With rev-vdW-DF2, we obtain for CH/NbSi2(10-12) (Si-terminated, Si precoverage 3.9 nm⁻²) (1.53 nm² cell) (remark: the surface itself rearranges; an adsorbed state may be short-lived; the search may have missed a lower arrangement of the layer) a d(C_ads–Si_surf), shortest of 1.82 angstrom, a d(C_ads–Nb_surf), shortest of 2.33 angstrom and a d(C–H) in the adsorbate of 1.09 angstrom.
With rev-vdW-DF2, we obtain for Ni(EtCp)2 adsorbed on Ni/Si-terminated NiSi(111) precovered with 2.6 H per nm² (1.54 nm² cell) a d(C_ads–Si_surf), shortest of 1.96 angstrom, a maximum C-C bond length within the adsorbate of 1.55 angstrom and a longest Ni-C bond length in the adsorbate of 2.15 angstrom.